{"compound": "amorphous InGaZnO4 film surface with an areal OH density of 6.9/nm²", "system": "tetrakis(dimethylamido)hafnium adsorbed on a full inhibitor layer of butanethiol (bound by BuSH + OH* → C4H9S* + H2O; 5.2 per nm²), 1.16 nm² surface unit cell", "method": "HSE06-D3(BJ)//r²SCAN+rVV10", "remark": "not checked against measurements; one patch of a glass that a learned potential made; the slab has a lower form", "molecular adsorption energy (negative if bound) [eV]": -0.73}
{"compound": "wurtzite AlN carrying Hf on the cation sublattice at 8.33% site occupancy and C on the anion sublattice at 8.33% site occupancy", "system": "zero stress, one Al44Hf4C4N44 special quasirandom structure (SQS)", "method": "r²SCAN", "remark": "not checked against measurements", "lattice constant a [Å]": 3.177, "lattice constant c [Å]": 4.952}
{"compound": "Mo(110)-mediated dissociation MoO(N(CH3)2)_ad → Mo(N(CH3)2)_ad + O_ad", "method": "harmonic transition-state theory on optB88-vdW//rev-vdW-DF2", "remark": "the same calculation in rev-vdW-DF2 missed its lab check on barriers; no saddle, as the path falls straight to the products", "log10 of the forward rate constant in s⁻¹ (200 °C)": 8.7, "log10 of the forward rate constant in s⁻¹ (300 °C)": 9.4, "log10 of the forward rate constant in s⁻¹ (400 °C)": 9.9, "log10 of the backward rate constant in s⁻¹ (300 °C, per site at unit coverages)": 9.4}
{"compound": "IrAl", "space_group": "Pm-3m", "system": "slip by 1/2[1-11] on (110), under 2% compressive biaxial strain in the plane", "method": "LDA on r²SCAN geometries", "remark": "not checked against measurements", "fault energy after the whole slip (relaxed only along the normal) [mJ/m²]": 1223}
{"compound": "non-crystalline In–Ga–Zn oxide with [In]:[Ga]:[Zn] = 1:1:2", "system": "Zn atom (bonded to 4 O; 3.58 Å from the defect) at interstitial H (charge +1; as a hydroxyl; nearest metals Zn at 2.2 Å, Zn at 2.4 Å, Zn at 2.5 Å, Ga at 2.5 Å and In at 2.7 Å)", "method": "r²SCAN", "remark": "such values missed their lab check; a learned potential made the glass", "quadrupole coupling C_Q of ⁶⁷Zn [MHz]": 23.4, "field-gradient asymmetry η": 0.85}
{"compound": "adsorbed PF3 on Ru(0001) with preadsorbed N at 3.8 atoms/nm²", "system": "1.59 nm² surface supercell", "method": "rev-vdW-DF2", "remark": "this method missed its lab check on clean surfaces; the clean surface's cell may differ in width", "change in adsorption energy from the clean surface (positive if weaker) [eV]": 0.17}
{"compound": "first intermediate in the aqueous cleavage of the B-O bond of B(OH)2-OH by H2O2 (keeping its O-O bond)", "system": "3 further explicit waters, etchant at 1 mol/L, associative path; at this point: adduct", "method": "ωB97M-V/SMD//B3LYP-D4", "B-O Wiberg bond order (bond to the leaving group)": 0.73, "intrinsic atomic orbital charge on the central B [e]": 0.90, "intrinsic atomic orbital charge on the leaving O [e]": -0.74}
{"compound": "Al_W defect in a free-standing 2H-WSe2 monolayer", "method": "HSE06", "remark": "the spin is unsure; such sites, shapes and spins missed their lab check", "net spin moment (charge +1) [μB]": 2, "net spin moment (charge 0) [μB]": 3, "net spin moment (charge -1) [μB]": 2}
{"compound": "rutile SnO2", "system": "Ga atom occupying a Sn lattice site (GaSn), defect charge 0, electron spin 1/2, point symmetry close to C_2v", "method": "r²SCAN on HSE06 geometries", "net spin on all the Ga atoms [electrons]": -0.01, "net spin on all the O atoms [electrons]": 1.03, "net spin on all the Sn atoms [electrons]": -0.03}
{"compound": "interstitial H in a stack of orthorhombic Hf0.5Zr0.5O2 between TiN(111) electrodes with 5.6 more O per nm²", "system": "5.6 Å from the electrode's outer plane at interface 1, in the orthorhombic Hf0.5Zr0.5O2, 6.3×10¹³ per cm²", "method": "HSE06", "remark": "one site in one model; run without spin", "charge state at the electrode's Fermi level [e]": -1, "number of Bader electrons that the electrode gains from the defect": -0.44, "length of the H atom's shortest bond, to Zr [Å]": 1.98, "Bader charge of the H atom [e]": -0.53}
{"compound": "slab model of the tetragonal ZrO2 (001) surface (P42/nmc, free-standing, 6 cation layers)", "system": "indices for (a, b, c) = (3.6, 3.6, 5.2) Å, 1 HCl(ads) per 26 Å² on each side", "method": "PBEsol on r²SCAN+rVV10 geometries", "remark": "not checked against measurements; the film left that phase as it relaxed, and what it became depends on the search; sensitive to the arrangement of H", "magnitude of the difference between its faces' vacuum levels [eV]": 0.00}
{"compound": "gaseous Cd(OH)", "system": "name: hydroxocadmium", "method": "ωB97X-D3(BJ)", "zero-point energy [eV]": 0.315}
{"compound": "the gas-phase dissociative ionization e⁻ + Ru(CO)(PF3) → Ru(CO)⁺ + PF3 + 2 e⁻", "method": "PBE0-D3(BJ)//ωB97X-D3(BJ)", "remark": "not checked against measurements; a ground state's spin is unsure", "thermochemical threshold energy at 0 K [eV]": 9.26}
{"compound": "hydroxylated anatase TiO2(001) [4.7 terminal OH nm⁻², 4.7 OH nm⁻² → Cl]", "system": "reaction OH(surface) + HCl(g) → Cl(surface) + H2O(g), surface unit cell of 1.28 nm²", "method": "rev-vdW-DF2//r²SCAN+rVV10", "remark": "not checked against measurements", "mean reaction energy (from zero up to this coverage) [eV]": 0.02, "mean reaction energy (from 3.1 per nm² up to this coverage) [eV]": 0.12}
{"compound": "polar orthorhombic (Pca21) HfO2 with C on 6.25% of the cation sites", "system": "stress-free, one quasi-random Hf30C2O64 cell", "method": "r²SCAN+rVV10", "effective coordination number of C": 3.0, "mean bond length of C [Å]": 1.289, "effective coordination number of Hf": 6.6, "mean bond length of Hf [Å]": 2.126, "effective coordination number of O": 3.1, "mean bond length of O [Å]": 2.043}
{"compound": "2H-AlN", "system": "Co atom occupying an Al lattice site (CoAl), charge state -1, 3 unpaired electrons, free-carrier scattering neglected, defect concentration 1 × 10²⁰ cm⁻³, directionally averaged", "method": "PBEsol (partly with r²SCAN force constants) + T-matrix and Boltzmann transport", "remark": "the same calculation in r2SCAN missed its lab check on dopants that give free carriers; leaves out scattering by the defect's spin or reorientation", "lattice thermal conductivity at 300 K (with only the defect's mass change) [W/(m K)]": 200}
{"compound": "cubic Y2O3", "space_group": "Ia-3", "system": "N on O's site, charge +2, spin 1/2, about C1 symmetry, nucleus: N with 1 O at 1.38 Å and 3 Y at 2.30 to 2.58 Å, part of the defect and with the most spin", "method": "r²SCAN on HSE06 geometries", "remark": "in a test radical the isotropic part was over 25% off the all-electron value", "isotropic ¹⁴N hyperfine coupling a [MHz]": 43.0, "axial ¹⁴N hyperfine coupling b (A∥ = a + 2b) [MHz]": 35.0}
{"compound": "Ne + Ca system (two neutral atoms in free space)", "system": "most stable electronic state found within the spin-unrestricted approach", "method": "scalar-relativistic r²SCAN", "expectation value of S² (0.125 Å apart)": 0.00, "expectation value of S² (0.15 Å apart)": 0.00, "expectation value of S² (0.2 Å apart)": 0.00, "expectation value of S² (0.25 Å apart)": 0.00, "expectation value of S² (0.3 Å apart)": 0.00, "expectation value of S² (0.35 Å apart)": 0.00}
{"compound": "H interstitial near the amorphous Al2O3/amorphous InGaZn4O7 interface", "system": "on the a-InGaZn4O7 side, 3.9 Å from interface 2, bonds: 1 O at charge +1, 1 In and 1 Zn at charge -1, Fermi level at the valence band maximum of a-InGaZn4O7, chemical potential from H2 molecules", "method": "HISS", "remark": "one site in one model; includes a wider rearrangement of the stack; its depth differs with its charge; not checked against measurements", "formation energy (charge +1) [eV]": -3.06}
{"compound": "acetic acid adsorbed on α-cristobalite SiO2(101) with 2.4 OSiMe3 and 2.4 OH per nm²", "system": "coverage 0.61 per nm², reacted: C3H7O2 (with CH3 from the surface, on Si)", "method": "rev-vdW-DF2//r²SCAN+rVV10", "remark": "not checked against measurements; one of several forms of this termination; other products may be lower", "reactive adsorption energy from the gas (negative if exothermic) [eV]": -1.04}
{"compound": "fluorine incorporated interstitially at the coincidence phase boundary between (111)-oriented Al3Sc and Ti-terminated, (111)-oriented TiN", "system": "0.87 nm² of interface per solute atom, surface cell ratio 1:4, relative rotation 0°, residual TiN strain -3.4% / -3.4%", "method": "PBEsol", "remark": "the same calculation in r2SCAN missed its lab check; an idealized interface, with no sites tried inside the TiN; the conductor would break within itself first", "Rice-Wang change in the work of separation per solute atom (negative if embrittling) (solute on the TiN fracture surface) [eV]": -2.79}
{"compound": "H-covered Si(001)-2×1, with its top three layers of Ge", "system": "reaction H* + H* → H2(g) (recombinative desorption; both atoms leave one Ge atom) with both atoms from the first of two neighbouring top atoms that aren't dimerised (GeH-H and GeH-H), surface cell area 2.36 nm²", "method": "transition-state theory on r²SCAN+rVV10", "remark": "this method missed its lab check on barriers", "log10 of the rate constant of crossing the barrier in s⁻¹ (400 °C)": 1.8, "log10 of the rate constant of crossing the barrier in s⁻¹ (600 °C)": 4.5, "log10 of the rate constant of crossing the barrier in s⁻¹ (800 °C)": 6.3, "log10 of the rate constant of crossing the barrier in s⁻¹ (1000 °C)": 7.5}
{"compound": "Nb-site Rh in amorphous NbN", "system": "site-averaged", "method": "r²SCAN", "remark": "not checked against measurements; a learned potential made the glass; some hops end in hardly any well; sites were chosen for an easy hop of the host's atom", "barrier to hop into a neighbouring Nb vacancy [eV]": 0.83, "activation energy of the vacancy hop relative to Nb's own (barrier difference less binding) [eV]": -0.42}
{"compound": "wurtzite-structure GaN containing 4.17 at.% calcium and 4.17 at.% titanium relative to total cations", "system": "zero stress, one Ga44Ca2Ti2N48 special quasirandom structure (SQS)", "method": "LDA", "remark": "not checked against measurements", "lattice constant a [Å]": 3.181, "lattice constant c [Å]": 5.158}
{"compound": "surface vacancy on fcc Al(311)", "system": "larger periodic cell containing 132 sites, ideal bulk-truncated surface", "method": "r²SCAN", "remark": "this method missed its lab check on pure metals' adatoms", "migration barrier (along [0-11]) [eV]": 0.53, "migration barrier (across [0-11]) [eV]": 0.82}
{"compound": "SrTiO3 perovskite with 2 Gd on Sr sites and 1 strontium vacancy per 4 f.u.", "system": "Pm-symmetry configuration, lowest in energy of those found, stress σ = 0, pseudocubic directions with c ≥ b ≥ a", "method": "PBEsol", "remark": "not checked against measurements; the cell is polar, so this may be a frozen ferroelectric's response; omits the quantum motion that keeps real SrTiO3 non-polar; includes local shifts around the defects", "ionic polarization from formal charges [μC/cm²]": 29.9}
{"compound": "12.1 N atoms/nm² at the interface between CsCl-type NiAl(110) and CsCl-type NiAl(110)", "system": "stacking from bottom to top, close-packed rows parallel", "method": "PBEsol + Landauer transport", "remark": "the same calculation in r2SCAN missed its lab check on sharp joins of pure metals; an idealized interface; its magnetic state is unsure; a lower structure may exist", "specific resistance [fΩ m²]": 3.06, "mean electron reflection probability [%]": 75.9, "Landauer conductance per area [×10¹⁵ S/m²]": 0.2482}
{"compound": "the gas-phase dissociation SbH2(SiH3) → SbH2 + SiH3", "method": "PBE0-D3(BJ)//ωB97X-D3(BJ)", "remark": "not checked against measurements", "bond dissociation energy at 0 K [eV]": 2.44}
{"compound": "interstitial chlorine in amorphous indium gallium zinc oxide (In:Ga:Zn = 5:1:6)", "system": "at a site where it rests at charge -1 as a chloride ion, with Cl bonded to Ga at 2.56 Å, Zn at 2.61 Å, Zn at 2.75 Å, In at 2.87 Å, In at 2.97 Å, Fermi level at the conduction band minimum, against ½Cl2", "method": "HSE06", "remark": "a learned potential made the glass; not checked against measurements; one site in one model", "formation energy (charge -1) [eV]": -0.59}
{"compound": "V_N near the Si3N4/Si(111) interface", "system": "site in the amorphous Si3N4 film, 3.6 Å off interface 2, CN = 3 (Si)", "method": "HSE06", "remark": "one site in one model; one charge is only metastable; the glass itself may hold the carrier; includes a wider rearrangement of the stack; the carrier is trapped on other atoms nearby; its rebonding leaves an atom further out short of a bond; not converged with the cell's size; this method missed its lab check", "transition level above valence band of Si (+2/+1) [eV]": -0.34, "transition level below conduction band of Si (+2/+1) [eV]": 1.47, "transition level above valence band of amorphous Si3N4 (+2/+1) [eV]": 0.99, "transition level below conduction band of amorphous Si3N4 (+2/+1) [eV]": 3.45, "transition level above valence band of Si (+1/0) [eV]": 1.42, "transition level below conduction band of Si (+1/0) [eV]": -0.30}
{"compound": "ordered Hf0.5Zr0.5O2", "space_group": "P-1, triclinic", "system": "B atom occupying an O lattice site (BO), ordered alloy, 2i site coordinated by 1 Hf, 2 Zr and 1 O (mean distance 2.20 Å), elemental reservoirs", "method": "rev-vdW-DF2 with HSE06 band edges", "remark": "an unsure finite-size correction; not checked against measurements", "formation energy with Fermi level in mid gap [eV]": 5.04, "most stable charge with Fermi level in mid gap [e]": 5}
{"compound": "gas-phase reaction GaMe2(dmp) → GaMe2 + dmp", "system": "dmp: 3-dimethylaminopropyl", "method": "a collision-limit estimate on ωB97M-V//PBE0-D3(BJ)", "remark": "not checked against measurements", "log10 of an upper bound on the high-pressure rate constant in s⁻¹ (200 °C)": -20.2, "log10 of an upper bound on the high-pressure rate constant in s⁻¹ (300 °C)": -13.0, "log10 of an upper bound on the high-pressure rate constant in s⁻¹ (400 °C)": -8.0}